Simulation summary

Calculations on Rh₅Y (space group P6/mmm) with r²SCAN yield a calculated density of 10.04 g cm⁻³, an E_compound − E_competing phases of 79 meV per atom, a crystal binding energy relative to isolated atoms of 5.54 eV per atom and a DOS at the Fermi level of 1.16 per eV per atom.

With r²SCAN+rVV10, we obtain for GaSe2 (space group C2/m) a calculated density of 5.55 g cm⁻³, an E_compound − E_competing phases of 159 meV per atom and a crystal binding energy relative to isolated atoms of 3.23 eV per atom.

With r²SCAN, we obtain for Ag₃MgLi (space group P2₁/m) a calculated density of 6.91 g cm⁻³, an E_compound − E_competing phases of 4 meV per atom, a crystal binding energy relative to isolated atoms of 2.54 eV per atom and a DOS at the Fermi level of 0.28 per eV per atom.

Calculations on Pd3Ag (space group I4/mmm) with r²SCAN yield a calculated density of 11.47 g cm⁻³, an E_compound − E_competing phases of 14 meV per atom, a crystal binding energy relative to isolated atoms of 3.82 eV per atom and a DOS at the Fermi level of 0.89 per eV per atom.

Calculations on AlLaCaO₄ (space group I4mm) with r²SCAN yield a calculated density of 5.30 g cm⁻³, an E_compound − E_competing phases of 29 meV per atom and a crystal binding energy relative to isolated atoms of 6.47 eV per atom.

With r²SCAN+rVV10, we obtain for PtGa₃N₂₀O₅₆ (space group C2) a calculated density of 2.75 g cm⁻³, an E_compound − E_competing phases of 29 meV per atom and a crystal binding energy relative to isolated atoms of 3.77 eV per atom.

With r²SCAN, we obtain for Bi₅MnZr₁₀ (space group I422) a calculated density of 9.11 g cm⁻³, an E_compound − E_competing phases of -5 meV per atom, a crystal binding energy relative to isolated atoms of 4.89 eV per atom and a DOS at the Fermi level of 0.71 per eV per atom.

With r²SCAN, we obtain for Ir₇GaSr₂₄O₄₈ (space group P1̄) a calculated density of 6.29 g cm⁻³, an E_compound − E_competing phases of 28 meV per atom, a crystal binding energy relative to isolated atoms of 5.19 eV per atom and a DOS at the Fermi level of 0.41 per eV per atom.

Calculations on TlSr2La2Ni2O9 (space group Fmm2) with r²SCAN yield a calculated density of 7.06 g cm⁻³, an E_compound − E_competing phases of 19 meV per atom, a crystal binding energy relative to isolated atoms of 5.43 eV per atom and a DOS at the Fermi level of 0.08 per eV per atom.

With r²SCAN+rVV10, we obtain for Ce2Ni2Zn (space group Immm) a calculated density of 8.42 g cm⁻³, an E_compound − E_competing phases of 90 meV per atom, a crystal binding energy relative to isolated atoms of 4.34 eV per atom and a DOS at the Fermi level of 1.20 per eV per atom.

With r²SCAN, we obtain for Ba3CoIr2O9 (space group P63/mmc) a calculated density of 8.20 g cm⁻³, an E_compound − E_competing phases of 16 meV per atom, a crystal binding energy relative to isolated atoms of 5.29 eV per atom and a DOS at the Fermi level of 0.36 per eV per atom.

With r²SCAN, we obtain for Pd₅La (space group P6/mmm) a calculated density of 10.08 g cm⁻³, an E_compound − E_competing phases of -36 meV per atom, a crystal binding energy relative to isolated atoms of 4.67 eV per atom and a DOS at the Fermi level of 0.99 per eV per atom.

With r²SCAN, we obtain for SrAl₄O₇ (strontium dialuminate) (space group C2/c) a calculated density of 3.25 g cm⁻³, an E_compound − E_competing phases of 12 meV per atom and a crystal binding energy relative to isolated atoms of 6.32 eV per atom. As measured, SrAl4O7 (β, orthorhombic, Cmme) has a density of 4.84 g/cm³ (single crystal, X-ray density, phase prepared at high pressure).

With r²SCAN+rVV10, we obtain for SnSbSe₂Cl (space group Pnma) a calculated density of 4.90 g cm⁻³, an E_compound − E_competing phases of 35 meV per atom and a crystal binding energy relative to isolated atoms of 3.17 eV per atom.

With r²SCAN, we obtain for IrRh₅Hf₄ (space group C2/m) a calculated density of 14.40 g cm⁻³, an E_compound − E_competing phases of 12 meV per atom, a crystal binding energy relative to isolated atoms of 6.93 eV per atom and a DOS at the Fermi level of 0.36 per eV per atom.

With r²SCAN, we obtain for Ga₃RuBa (space group Cmcm) a calculated density of 6.88 g cm⁻³, an E_compound − E_competing phases of 212 meV per atom, a crystal binding energy relative to isolated atoms of 3.68 eV per atom and a DOS at the Fermi level of 0.78 per eV per atom.